Calculated properties

Task: estimate the optB88-vdW//r²SCAN+rVV10 result for the reaction [C2H3O2]* + Ru(chd)(CO)3 → [C2H3O2]Ru(chd)(CO)2* + CO (Ru(chd)(CO)3 = tricarbonyl(1,3-cyclohexadiene)ruthenium) at a full inhibitor layer of acetic acid (bound by AcOH → C2H3O2* + ½ H2; 6.7 per nm²), less one molecule per cell, on clean (111) surface of copper (A = 1.48 nm² per cell) (remark: not checked against measurements).
Answer: reaction energy from the separated reactants to the adsorbed products 0.89 eV and reaction energy between isolated reactants and isolated products 0.91 eV

Q: What does optB88-vdW//r²SCAN+rVV10 give for the reaction O-[C3H9Si]* + InCp → O-In* + [C3H9Si]C5H5 (InCp = (cyclopentadienyl)indium) at a full inhibitor layer of (dimethylamino)trimethylsilane (bound by SiMe3(NMe2) + H* → SiC3H9* + C2H7N; 2.5 per nm²) on amorphous HfO2 with 6.7 OH per nm² (1.19 nm² cell) (remark: not checked against measurements; one patch of a glass that a learned potential made)?
A: The reaction energy from the separated reactants to the adsorbed products is 0.26 eV and the reaction energy between isolated reactants and isolated products is 0.75 eV.

Q: What does transition-state theory on optB88-vdW//r²SCAN+rVV10 give for the reaction [C11H19O2]* + Mo(CO)6 → [C11H19O2]Mo(CO)5* + CO at a full inhibitor layer of 2,2,6,6-tetramethyl-3,5-heptanedione (enol) (bound by Hthd → C11H19O2* + ½ H2; 1.7 per nm²) on clean TiN (100) facet (1.78 nm² supercell, gas pressure 10 Pa) (remark: not checked against measurements; from a constrained structure, not a true saddle; its electronic state is in doubt; with estimated vibrations)?
A: The decadic logarithm of the rate coefficient in s⁻¹ for reaction out of the adsorbed state at 250 °C is -12.2.

Q: What does transition-state theory on optB88-vdW//r²SCAN+rVV10 give for the reaction C8H17S* → C8H17* + S* at a full inhibitor layer of 1-octanethiol (bound by OctSH → C8H17S* + ½ H2; 5.7 per nm²) on clean (0001) surface of ruthenium (A = 1.57 nm² per cell) (remark: r2SCAN+rVV10 missed its lab check on layers' densities and losses; the loss may only thin the layer; the product can fall back, so it assumes a further step that takes 1 s; the products may lie far above their lowest places; with estimated vibrations)?
A: The log10 of the net rate per site in s⁻¹ at 150 °C, ignoring competing reactions is -3.7, the log10 of the net rate per site in s⁻¹ at 250 °C, ignoring competing reactions is -3.0, the log10 of the net rate per site in s⁻¹ at 350 °C, ignoring competing reactions is -2.6 and the log10 of the net rate per site in s⁻¹ at 450 °C, ignoring competing reactions is -2.3.

Q: What does transition-state theory on r²SCAN+rVV10 give for the reaction O-[C3H9Si]* + MoCl5 → O-MoCl4* + [C3H9Si]Cl at a full inhibitor layer of (dimethylamino)trimethylsilane (bound by SiMe3(NMe2) + H* → SiC3H9* + C2H7N; 2.7 per nm²) on model native oxide of Mo: a-MoO3, 4.1 OH nm⁻² (1.46 nm² supercell, gas pressure 10 Pa) (remark: not checked against measurements; an unconfirmed saddle; one patch of a glass that a learned potential made; with estimated vibrations)?
A: The log10 of the net rate per site in s⁻¹ at 250 °C, ignoring competing reactions is -22.4, the log10 of the net rate per site in s⁻¹ at 400 °C, ignoring competing reactions is -17.5 and the log10 of the net rate per site in s⁻¹ at 550 °C, ignoring competing reactions is -14.3.

Q: What does transition-state theory on r²SCAN+rVV10 give for the reaction MoF6 → MoF4* + F* + F* at a full inhibitor layer of (dimethylamino)trimethylsilane (bound by SiMe3(NMe2) → SiC5H14N* + ½ H2; 2.0 per nm²), less one molecule per cell, on clean (110) surface of molybdenum (1.54 nm² supercell, gas pressure 10 Pa) (remark: not checked against measurements; from a constrained structure, not a true saddle; other bonds change too; with estimated vibrations)?
A: The log10 of the net rate per site in s⁻¹ at 250 °C, ignoring competing reactions is 4.2, the log10 of the net rate per site in s⁻¹ at 400 °C, ignoring competing reactions is 4.1 and the log10 of the net rate per site in s⁻¹ at 550 °C, ignoring competing reactions is 4.1.

Q: What does transition-state theory on optB88-vdW//r²SCAN+rVV10 (no better than guessing on published processes) give for the initial uptake of tetrakis(ethylmethylamido)hafnium with no inhibitor on Ru(0001), with a full layer of H in fcc hollows versus amorphous SiO2 with 4.1 OH per nm² (precursor at 10 Pa) (remark: r2SCAN+rVV10 missed its lab check on sticking probabilities; first steps on ideal surfaces, not a film's selectivity; one patch of a glass that a learned potential made; the slab has a lower form; this approach missed its lab check on selectivity; uptake on H-covered Ru may be too high; uptake on SiO2 may be too high)?
A: The log10(rate on H-covered Ru / rate on SiO2) at 250 °C is -4.9 and the log10(rate on H-covered Ru / rate on SiO2) at 350 °C is -5.2.

Task: estimate the optB88-vdW//r²SCAN+rVV10 result for the reaction Si-H* + RuO4 → Si-(RuO4·H)* on (2×1)-reconstructed Si0.5Ge0.5(100) with each dimer atom capped by one H (A = 1.22 nm² per cell) (remark: not checked against measurements; one random arrangement of the alloy).
Answer: reaction energy from the separated reactants to the adsorbed products -2.71 eV

Task: estimate the optB88-vdW//r²SCAN+rVV10 result for the reaction [C2H3O2]* + Ru(acac)2(CO)2 → [C2H3O2]Ru(acac)2(CO)* + CO (Ru(acac)2(CO)2 = bis(acetylacetonato)dicarbonylruthenium) at a full inhibitor layer of acetic acid (bound by AcOH + OH* → C2H3O2* + H2O; 0.7 per nm²) on methylated amorphous SiO2 (a model of SiOCH), with 2.8 Si-CH3 and 1.4 OH per nm² (1.45 nm² cell) (remark: not checked against measurements; one patch of a glass that a learned potential made; the slab may have a lower form).
Answer: transition-state energy relative to the separated reactants 1.58 eV, reaction energy from the separated reactants to the adsorbed products 0.44 eV and reaction energy between isolated reactants and isolated products 0.69 eV

Q: What does transition-state theory on rev-vdW-DF2//r²SCAN+rVV10 give for bis(ethylcyclopentadienyl)ruthenium adsorbed on a full inhibitor layer of butanethiol (bound by BuSH → C4H9S* + ½ H2; 6.1 per nm²), less one molecule per cell, on bare W(110) (1.48 nm² cell, gas at 10 Pa) (remark: not checked against measurements; the reference layer relaxed to a lower form; with estimated vibrations)?
A: The log10 of the equilibrium fractional coverage by the intact molecule at 250 °C, ignoring reactions is -10.1.

Task: estimate the rev-vdW-DF2//r²SCAN+rVV10 result for the reaction Mo(CO)6 → MoC4O4* + CO* + CO* on bare W-terminated (0001) WC (A = 0.88 nm² per cell) (remark: not checked against measurements; other bonds change too).
Answer: adsorbed-product state energy with respect to the isolated reactants (with annealing of the surface) -5.09 eV

Q: What does transition-state theory on optB88-vdW//r²SCAN+rVV10 give for the reaction O-H* + HfCp2Me2 → O-Hf(C5H5)2Me* + CH4 (HfCp2Me2 = bis(cyclopentadienyl)dimethylhafnium) on native cobalt oxide, modelled as wurtzite CoO(0001) with 5.7 bridging OH/nm² (1.40 nm² supercell, gas pressure 10 Pa) (remark: r2SCAN+rVV10 missed its lab check on sticking probabilities; an approximate top, which may be no true saddle; the saddle covers only part of the step; this method nearly closes the oxide's gap)?
A: The log10 of the net rate per site in s⁻¹ at 150 °C, ignoring competing reactions is 2.3, the log10 of the net rate per site in s⁻¹ at 250 °C, ignoring competing reactions is 1.4, the log10 of the net rate per site in s⁻¹ at 350 °C, ignoring competing reactions is 0.8 and the log10 of the net rate per site in s⁻¹ at 450 °C, ignoring competing reactions is 0.4.

Q: What does optB88-vdW//r²SCAN+rVV10 give for the reaction [C4H9S]* + MoO2Cl2 → Cl* + [C4H9S]MoO2Cl at a full inhibitor layer of butanethiol (bound by BuSH + NH2* → C4H9S* + NH3; 3.4 per nm²), less one molecule per cell, on 2×1 reconstruction of Si(100) with one NH2 and one H coadsorbed on each dimer and NH2 at the same end of every dimer in a row (A = 1.18 nm² per cell) (remark: not checked against measurements)?
A: The transition-state energy relative to the separated reactants is -0.07 eV, the Ea from the adsorbed state is 1.19 eV, the reaction energy from the separated reactants to the adsorbed products is -0.90 eV and the reaction energy between isolated reactants and isolated products is 0.29 eV.

Task: estimate the transition-state theory on r²SCAN+rVV10 result for H2 adsorbed on a full inhibitor layer of (dimethylamino)dimethyl(octyl)silane (bound by SiMe2(nOct)(NMe2) + H* → SiC10H23* + C2H7N; 2.7 per nm²) on non-crystalline Al2O3 with 7.2 surface OH groups per square nanometer (1.11 nm² supercell, gas pressure 10 Pa) (remark: this method missed its lab check on layers' densities and losses; includes a surface proton's move; one patch of a glass that a learned potential made; the slab has a lower form).
Answer: log10 of the equilibrium fractional coverage by the intact molecule at 250 °C, ignoring reactions -8.3

Task: estimate the RPBE//r²SCAN+rVV10 result for 3-hexyne adsorbed on bare cubic TaN(100), distorted (1.54 nm² cell) (remark: not checked against measurements; a structure isn't fully relaxed; its electronic state is in doubt; the ideal slab's distortion is peculiar to this cell).
Answer: molecular adsorption energy (negative if bound) -0.94 eV

Task: estimate the transition-state theory on rev-vdW-DF2//r²SCAN+rVV10 result for bis(cyclopentadienyl)cobalt adsorbed on OH-terminated disordered RuO2 layer on Ru(0001) at 3.8 OH/nm², modelling native ruthenium oxide (1.57 nm² supercell, gas pressure 10 Pa) (remark: not checked against measurements; crowded by its periodic images; its electronic state is in doubt; one patch of a glass that a learned potential made; the adsorbed molecule is an ion).
Answer: log10 of the equilibrium fractional coverage by the intact molecule at 250 °C, ignoring reactions 0.0